Simulation summary

Mn2Pd5Al (Pbam); r2SCAN + SOC; m_orb(Mn) for M ∥ c: 0.011 μB; manganese orbital moment m_orb for S ∥ a: 0.012 μB
Bi2Ge3O9 (P6_3/m), Al incorporated on the Ge sublattice (AlGe), at the allowed chemical potentials that minimize its formation energy; r2SCAN with HSE06 band edges; defect formation energy at the valence band maximum (q = 0): 1.81 eV; defect formation energy at the valence band maximum (q = -1): 2.74 eV
Pd14PtZn (P4/mmm); r2SCAN + SOC; μ_orb of Pt (spins ∥ [110]): 0.193 μB
BaPtAuZn2 (I4mm); r2SCAN; zz component of the Au electric-field-gradient tensor in its principal axis system: -18.9 ×10²¹ V/m²; asymmetry parameter η of the Au EFG tensor: 0.00; magnitude of the Au quadrupole coupling constant: 250 MHz; highest Au NQR frequency: 125 MHz
BaSr3Bi2O (I4mm); HSE06 + SOC; Seebeck tensor component Saa at 300 K without doping: 118 uV/K; undoped c-axis Seebeck coefficient at 300 K: -1030 uV/K
CrNi2Zn (P4/mmm); r2SCAN + SOC; m_orb(Cr) for M ∥ c: -0.003 μB; chromium orbital moment m_orb for S ∥ a: 0.004 μB
SrZrTiIr2 (I-4m2), 193Ir Mössbauer spectrum; r2SCAN; Mössbauer quadrupole splitting of iridium: -4.80 mm/s; zz component of the Ir electric-field-gradient tensor in its principal axis system: -30.9 ×10²¹ V/m²; asymmetry parameter η of the Ir EFG tensor: 0.18
Sc4Co2NiIr (R-3m); r2SCAN + SOC; m_orb(Co) for M ∥ c: 0.042 μB; m_orb(Ir) for M ∥ c: 0.039 μB; cobalt orbital moment m_orb for S ∥ a: 0.043 μB